Simulation summary

ReB2-type ruthenium diboride (space group P6_3/mmc), +2% strain along [0001], no Poisson relaxation | r2SCAN+SOC | strain-induced change in total energy 9.107 meV/atom | uniaxial stress (tension positive) 16.21 GPa
tetragonal SnSi2 (space group I-4m2), (001)-plane biaxial strain: +2% | DFT-LDA | strain-induced change in total energy 7.146 meV/atom | ⟨σ∥⟩ (tension positive) 2.303 GPa
cubic RhNaCs2F6 (space group Fm-3m), (001) plane strained biaxially by +4.5%, remaining dimensions unchanged | DFT-LDA | strain-induced change in total energy 19.59 meV/atom | ⟨σ∥⟩ (tension positive) 3.993 GPa
rhombohedral SnCdPb2Se4 (space group R3m), -0.8% [0001] uniaxial strain | SCAN+rVV10 | strain-induced change in total energy 0.457 meV/atom | uniaxial stress (tension positive) -0.412 GPa
cubic AlYF6 (space group Fm-3m), (001)-plane biaxial strain: -1.5% | mBEEF | strain-induced change in total energy 6.845 meV/atom | ⟨σ∥⟩ (tension positive) -4.473 GPa
tetragonal Cu8Ag (space group I4/mmm), (001)-plane biaxial strain: +2.4% | GFN1-xTB (tight binding) | strain-induced change in total energy 2.303 meV/atom | ⟨σ∥⟩ (tension positive) 0.893 GPa
AlBP2 (space group Pmn21), +2.4% uniaxial strain along [001], other dimensions held | DFT-LDA | strain-induced change in total energy 6.118 meV/atom | uniaxial stress (tension positive) 5.311 GPa
tetragonal SrAl2S4 (strontium thioaluminate) (space group I422), (110)-plane biaxial strain: +1.6% | r²SCAN | strain-induced change in total energy 3.700 meV/atom | ⟨σ∥⟩ (tension positive) 1.529 GPa
BaMgB2O5 (space group C2), +1% biaxial strain in the (100) plane, other dimensions held | SevenNet-0+D3(BJ) (machine-learned potential) | strain-induced change in total energy 1.073 meV/atom | ⟨σ∥⟩ (tension positive) 1.274 GPa
orthorhombic RbCsTe2 (space group Pmc2_1), (001)-plane biaxial strain: +1% | r²SCAN | strain-induced change in total energy 0.556 meV/atom | ⟨σ∥⟩ (tension positive) 0.201 GPa
monoclinic silver carbonate, applied [001]–[010] shear of +1.5% | PET-OMat-S+D3(BJ) (machine-learned potential) | strain-induced change in total energy 0.232 meV/atom | shearing stress (τ) 0.393 GPa
rhombohedral Sb2Se2Te (space group R3m), -2.4% [1-100] uniaxial strain | SevenNet-l3i5+D3(BJ) (machine-learned potential) | strain-induced change in total energy 1.821 meV/atom | uniaxial stress (tension positive) -0.859 GPa
monoclinic Sn3O4 (tritin tetroxide) (space group P2_1/c), (100)-plane biaxial strain: +3.6% | optB86b-vdW | strain-induced change in total energy 17.83 meV/atom | ⟨σ∥⟩ (tension positive) 4.674 GPa
MgPtPd2 (space group P4/mmm), -2% biaxial strain in the (001) plane | GGA-PBEsol (remark: doubtful) | strain-induced change in total energy 5.673 meV/atom
orthorhombic TiSrSi2O7 (space group Cmcm), -0.75% [001] uniaxial strain | rigid-ion Morse (force field) | strain-induced change in total energy 0.620 meV/atom | uniaxial stress (tension positive) -2.165 GPa
Be2ZnSe3 (space group Cc), +2.4% biaxial strain in the (001) plane | GGA-PBEsol | strain-induced change in total energy 10.69 meV/atom | ⟨σ∥⟩ (tension positive) 3.702 GPa
LaMo2Si2C (space group P4/mmm), +2.4% uniaxial strain along [110] | PET-OMAD-S (machine-learned potential) | strain-induced change in total energy 5.360 meV/atom | uniaxial stress (tension positive) 4.562 GPa
MgZn4SSe4 (space group I-4m2), -1% uniaxial strain along [001] | GGA-PBEsol | strain-induced change in total energy 0.322 meV/atom | uniaxial stress (tension positive) -0.454 GPa
monoclinic Sr2Sb2O2S3 (space group C2/m), (001)-plane biaxial strain: +1.2% | r²SCAN | strain-induced change in total energy 2.123 meV/atom | ⟨σ∥⟩ (tension positive) 1.260 GPa
yuanjiangite (SnAu), +1% [11-20] uniaxial strain | r²SCAN (remark: doubtful: the k-mesh, or the interpolation on it, may be too coarse) | strain-induced change in total energy 0.071 meV/atom | uniaxial stress (tension positive) 0.256 GPa
cubic InCu4Ca (space group F-43m), -1.5% [001] uniaxial strain | PET-OMat-S (machine-learned potential) | strain-induced change in total energy 0.890 meV/atom | uniaxial stress (tension positive) -1.218 GPa
tetragonal Cu2SrO2 (space group I4_1/amd), +2% strain along [001], no Poisson relaxation | r²SCAN | strain-induced change in total energy 3.338 meV/atom | uniaxial stress (tension positive) 3.800 GPa
cubic GaCuRhTi (space group F-43m), (111)-plane biaxial strain: -2.4% | PET-OMat-S (machine-learned potential) | strain-induced change in total energy 13.60 meV/atom | ⟨σ∥⟩ (tension positive) -6.497 GPa
rock salt tin selenide (space group Fm-3m), -4.5% strain along [111], no Poisson relaxation | HSE | strain-induced change in total energy 13.88 meV/atom | uniaxial stress (tension positive) -3.712 GPa